Computed values

Within r2SCAN, Cr2TiSe4 in C2/m is found to have a Cr local moment of 3.16 μB and a Ti local moment of 1.14 μB.